Calculated properties

Compound; System; Functional; Result
rubidium hexachlorohafnate (Rb2HfCl6); film, in (10-11) orientation,, thickness ≈ 12 Å, indexed as {111} in the underlying cubic cell; HSE06; calculated band gap 5.6 eV
molybdenum (Mo); film, in (001) orientation,, ca. 8 Å thick, outermost molybdenum exchanged for niobium; PBEsol; density of states within about 0.2 eV of the Fermi level 1.080 states/eV per atom